First-principles data

r²SCAN+rVV10 gives Ge10Se3 in Im-3, cubic (temperature: 300) a r2SCAN BTE lattice thermal conductivity along c at 300 K of 5.05 W/m-K. HSE06+D3 gives GeSi2 in R-3 a calculated band-gap energy of 0.9 eV. r²SCAN gives K2GaAlO4 in Pbca, orthorhombic a calculated band-gap energy of 4.3 eV. Boltzmann equation in r²SCAN predicts that MgSiF6 in R-3, rhombohedral (temperature: 300) has an isotropic average of the lattice thermal conductivity at 300 K at the r2SCAN level of 7.8 W/m-K, a r2SCAN BTE phonon thermal conductivity κph in the direction of poorest heat conduction at 300 K of 7.03 W/m-K, a ratio of maximum to minimum directional lattice thermal conductivity at 300 K from the Boltzmann transport equation with the r2SCAN functional of 1.34, an average frequency-normalised phonon linewidth at 300 K (Boltzmann transport, r2SCAN) of 1.43 % and a Wigner coherence term as a fraction of the total lattice thermal conductivity at 300 K (r2SCAN, Boltzmann transport) of 3.21 %. r²SCAN gives Na2Mg2Al(PO4)3 in Ibca, orthorhombic a net magnetic moment μ of 0.0 μ_B/atom. r²SCAN+rVV10 predicts that Hf2O3Se in P21 has a formation energy per atom of -3.1 eV atom⁻¹. r²SCAN gives Na2PdC2 in P-3m1, trigonal a formation energy per atom of 0.0 eV atom⁻¹. HSE predicts that Bi2ZnO6 in P42/mnm, tetragonal has a formation energy per atom of -0.9 eV atom⁻¹. r²SCAN predicts that the (210) surface of GaSiSb in P41212 has an E_surf of 0.8 J/m². Boltzmann equation in PET-MAD, on a structure that the potential relaxed and DFT didn't gives CsKGa2O4 in Pbca, orthorhombic (temperature: 300) a mean LTC at 300 K (phonon Boltzmann equation, machine-learned force field) of 1.10 W/m-K, a lattice thermal conductivity along the most conductive direction at 300 K from the Boltzmann transport equation with a machine-learned potential of 1.27 W/m-K, a Boltzmann-transport lattice thermal conductivity κl along the poorest-conducting direction at 300 K from a machine-learned force field of 0.99 W/m-K, a κph anisotropy ratio (max/min, 300 K, MLFF + BTE) of 1.29, an isotopically pure mean κL at 300 K (MLIP, BTE) of 1.10 W/m-K and a MLIP-BTE average phonon linewidth normalized by frequency at 300 K of 5.64 %. r²SCAN predicts that Ta2CP in P63/mmc, hexagonal has a density of 12.48 g/cm3, an E_compound − E_competing phases of 22 meV/atom, a cohesive energy of 7.53 eV atom⁻¹ and a total DOS at the Fermi energy of 0.29 per eV per atom. r²SCAN predicts that Ga3AlP4 in P-43m, cubic has a net magnetic moment μ of 0.0 μ_B/atom. r²SCAN gives Zr3SnO8 in I-42m, tetragonal a net magnetic moment μ of 0.0 μ_B/atom. r²SCAN gives the (0001) surface plane of BeAlB4 in P6/mmm, hexagonal an E_surf of 0.9 J/m². r²SCAN gives the (20-1) surface plane of Ge3AsP in C2/m, monoclinic an E_surf of 0.7 J/m². r²SCAN gives CoSbSe in P213, cubic an ε∞ (r2SCAN) of 22.40.